{"formula": "unsupported 8-cation-layer Hf0.5Zr0.5O2 (110) slab cleaved from the monoclinic P21/c phase", "case": "interleaved Hf and Zr planes, both faces modified with 1 NH-for-O replacement(s) each per 38 Å² cell", "xc": "r2SCAN on r2SCAN+rVV10 geometries", "remark": "not checked against measurements; sensitive to the arrangement of H", "abs(E_vac(top face) − E_vac(bottom face)) [eV]": 0.05}
{"formula": "vacuum-separated HfO2 (001) slab containing 6 cation planes and constructed from the tetragonal structure (space group P42/nmc)", "case": "indexing cell 3.6 Å × 3.6 Å × 5.2 Å, NH3 uptake of 1 per 25 Å² per side", "xc": "r2SCAN+rVV10", "remark": "not checked against measurements; the film left that phase as it relaxed, and what it became depends on the search; sensitive to the arrangement of H", "abs(E_vac(top face) − E_vac(bottom face)) [eV]": 0.01}